Q: What does hybrid DFT (HSE06) give for SiZr2TiO8 (space group Cmm2)?
A: The energy of formation is -3.16 eV/atom.

Q: What does DFT (r2SCAN) give for Mo (space group Im-3m) (+1.6% biaxial strain in the (110) plane, other dimensions held)?
A: The phonon-limited resistivity at 300 K is 6.2 μΩ cm.
Experimentally, unstrained Mo (Im-3m) has a resistivity of 5.2 μΩ cm (bulk).